Calculated properties

| Formula | System | Theory | Remark | log10 of the bimolecular rate constant in cm³/(molecule·s) at 100 °C (high-pressure limit) | log10 of the bimolecular rate constant in cm³/(molecule·s) at 200 °C (high-pressure limit) | log10 of the bimolecular rate constant in cm³/(molecule·s) at 300 °C (high-pressure limit) | log10 of the bimolecular rate constant in cm³/(molecule·s) at 400 °C (high-pressure limit) |
|---|---|---|---|---|---|---|---|
| protolytic elimination of HCl from WCl₃F₂ + HF to form WCl₂F₃ in the gas phase | - | transition-state theory with Eckart tunneling on PW6B95-D3(BJ)//ωB97X-D3(BJ) | the same calculation in ωB97M-V missed its lab check on rates; overstated, as the saddle lies below the reactants; strong spin-orbit coupling is left out | -11.4 | -11.8 | -12.0 | -12.2 |
| gas-phase abstraction Co(N,N,N',N'-tetramethylethylenediamine)Cl₂ + CH₃ → Co(CH₃N(CH₂)CH₂CH₂N(CH₃)CH₃)Cl₂ + CH₄ | tmeda: tetramethylethylenediamine | transition-state theory with Eckart tunneling on PW6B95-D3(BJ)//ωB97X-D3(BJ) | not checked against measurements; spin-contaminated | -17.9 | -17.2 | -16.6 | -16.1 |
| the gas-phase protolysis AlF3 + PH3 → Al(PH2)F2 + HF | - | transition-state theory with Eckart tunneling on PW6B95-D3(BJ)//ωB97X-D3(BJ) | the same calculation in ωB97M-V missed its lab check on rates | -25.9 | -23.0 | -21.2 | -19.9 |
| protolytic elimination of CH₄ from B(CH₃)(OH)₂ + H₂O to form B(OH)₃ in the gas phase | - | transition-state theory with Eckart tunneling on CCSD(T)//ωB97X-D3(BJ) | the same calculation in ωB97M-V missed its lab check on rates | -35.3 | -30.8 | -27.7 | -25.5 |
| the gas-phase ligand exchange Ti(CH3)2Cp2 + Zn(C2H5)2 → Ti(C2H5)(CH3)Cp2 + Zn(C2H5)(CH3) | - | transition-state theory with Eckart tunneling on PBE0-D3(BJ)//ωB97X-D3(BJ) | not checked against measurements | -30.2 | -27.5 | -25.7 | -24.4 |
| the gas-phase oxidative addition Rh(CH2CHCH2)(CO)2 + GeH4 → RhH(CH2CHCH2)(GeH3)(CO)2 | - | transition-state theory with Eckart tunneling on CCSD(T)//ωB97X-D3(BJ) | the same calculation in ωB97M-V missed its lab check on rates; part of the path wasn't followed, so the barrier may be higher; may be far slower at low pressure; its basis overbinds saddles with such heavy atoms, so the barrier is probably too low | -14.3 | -14.2 | -14.1 | -14.0 |
| exchange reaction MoO₂F₂(g) + SiH(CH₃)₃(g) → MoH(O)₂F(g) + SiF(CH₃)₃(g) | - | transition-state theory with Eckart tunneling on PBE0-D3(BJ)//ωB97X-D3(BJ) | not checked against measurements | -20.8 | -19.6 | -18.7 | -18.1 |
| the gas-phase reaction RuCp2 + Si(OCH3)(OSiH3)3 → Ru(CH3O)Cp + Si(OSiH3)3(cyclo[CHCHCHCHCH]) | second reactant: a molecular model of a methoxy group; surface modeled: silica | transition-state theory with Eckart tunneling on PW6B95-D3(BJ)//ωB97X-D3(BJ) | not checked against measurements; another of the model's groups binds in the highest saddle, which may lie too low; a lower saddle may exist | -58.3 | -49.6 | -43.8 | -39.7 |
| gas-phase protolysis Pt(MeCp)(CH3)3 + HBr → Pt(MeCp)(CH3)2Br + CH4 | - | transition-state theory with Eckart tunneling on PBE0-D3(BJ)//ωB97X-D3(BJ) | the same calculation in ωB97M-V missed its lab check on rates | -25.5 | -23.0 | -21.4 | -20.2 |
| vapor-phase protolysis RuOF₄ + (CH₃)₂NNH₂ -> RuO(CH₃N(CH₃)NH)F₃ + HF | - | transition-state theory with Eckart tunneling on ωB97M-V//ωB97X-D3(BJ) | this method missed its lab check on rates; in ωB97M-V at 300 °C it's limited by collisions, so only an upper bound; overstated, as the saddle lies below the reactants | -9.5 | -9.4 | -9.5 | -9.7 |
| bimolecular gas-phase addition [Ta((CH₃)₃CN)(N(CH₃)₂)3] + Si₂H₆ → [Ta(SiH₃NC(CH₃)₃)(N(CH₃)₂)3(SiH₃)] | - | transition-state theory with Eckart tunneling on PW6B95-D3(BJ)//ωB97X-D3(BJ) | not checked against measurements; a lower saddle may exist; may be far slower at low pressure | -30.6 | -27.5 | -25.4 | -23.9 |
| the gas-phase insertion RhH(CO)4 + SiF2 → Rh(SiHF2)(CO)4 | - | transition-state theory with Eckart tunneling on PW6B95-D3(BJ)//ωB97X-D3(BJ) | the same calculation in ωB97M-V missed its lab check on rates; may be far slower at low pressure | -25.8 | -23.4 | -21.9 | -20.8 |
| gas-phase reaction of Cp2MoH2 with TiCl₄ to give Cp2Mo(H)Cl and TiHCl₃ | - | transition-state theory with Eckart tunneling on PW6B95-D3(BJ)//ωB97X-D3(BJ) | not checked against measurements | -25.3 | -23.2 | -21.8 | -20.9 |
| protolytic elimination of H₂ from SiHF₂N(CH₃)₂ + HF to form SiF₃N(CH₃)₂ in the gas phase | - | transition-state theory with Eckart tunneling on r²SCAN-D4//ωB97X-D3(BJ) | the same calculation in ωB97M-V missed its lab check on rates | -25.6 | -23.1 | -21.4 | -20.2 |
| protolytic elimination of HCl from SiCl₂(OCH₃)₂ + CH₃OH to form SiCl(OCH₃)₃ in the gas phase | - | transition-state theory with Eckart tunneling on PW6B95-D3(BJ)//ωB97X-D3(BJ) | the same calculation in ωB97M-V missed its lab check on rates; part of the path wasn't followed, so the barrier may be higher | -23.5 | -21.7 | -20.4 | -19.5 |
| protolytic elimination of HF from WO(CH₃O)F₃ + CH₃OH to form WO(CH₃O)₂F₂ in the gas phase | - | transition-state theory with Eckart tunneling on ωB97M-V//ωB97X-D3(BJ) | this method missed its lab check on rates; overstated, as the saddle lies below the reactants | -14.3 | -14.5 | -14.5 | -14.6 |
| protolytic elimination of HCl from NbCl₅ + CH₃CH₂OH to form Nb(CH₃CH₂O)Cl₄ in the gas phase | - | transition-state theory with Eckart tunneling on PW6B95-D3(BJ)//ωB97X-D3(BJ) | the same calculation in ωB97M-V missed its lab check on rates; overstated, as the saddle lies below the reactants | -14.3 | -14.4 | -14.4 | -14.3 |
| protolytic elimination of HCl from TaCl₅ + CH₃SH to form Ta(CH₃S)Cl₄ in the gas phase | - | transition-state theory with Eckart tunneling on PW6B95-D3(BJ)//ωB97X-D3(BJ) | the same calculation in ωB97M-V missed its lab check on rates | -17.1 | -16.5 | -16.0 | -15.7 |
| protolytic elimination of CH₄ from Si(CH₃)(OCH₃)₃ + CH₃OH to form Si(OCH₃)₄ in the gas phase | - | transition-state theory with Eckart tunneling on ωB97M-V//ωB97X-D3(BJ) | this method missed its lab check on rates | -38.1 | -33.4 | -30.3 | -28.0 |
| gas-phase abstraction Ni(Me-amd)2 + H → Ni(CH3NC(CH3)NCH2)(Me-amd) + H2 | Me-amd: N,N'-dimethylacetamidinate | transition-state theory with Eckart tunneling on ωB97M-V//ωB97X-D3(BJ) | not checked against measurements; spin-contaminated | -11.5 | -11.4 | -11.3 | -11.2 |
| protolytic elimination of C₂H₆ from ZnH(C₂H₅) + H₂ to form ZnH₂ in the gas phase | - | transition-state theory with Eckart tunneling on CCSD(T)//ωB97X-D3(BJ) | the same calculation in ωB97M-V missed its lab check on rates; its basis overbinds saddles with such heavy atoms, so the barrier is probably too low | -33.6 | -29.1 | -26.1 | -24.0 |
| the gas-phase protolysis Ti(CH3)Cl3 + HI → Ti(CH3)Cl2I + HCl | - | transition-state theory with Eckart tunneling on r²SCAN-D4//ωB97X-D3(BJ) | the same calculation in ωB97M-V missed its lab check on rates | -19.5 | -18.1 | -17.2 | -16.5 |
| the gas-phase protolysis BCl2F + HF → BClF2 + HCl | - | transition-state theory with Eckart tunneling on r²SCAN-D4//ωB97X-D3(BJ) | the same calculation in ωB97M-V missed its lab check on rates | -18.3 | -17.2 | -16.4 | -15.8 |
| vapor-phase Si₂H₆ addition to WOF₄ producing W(SiH₃O)(SiH₃)F₄ | - | transition-state theory with Eckart tunneling on PW6B95-D3(BJ)//ωB97X-D3(BJ) (ωB97X-V for some structures) | not checked against measurements; may be far slower at low pressure | -35.4 | -31.0 | -28.0 | -25.9 |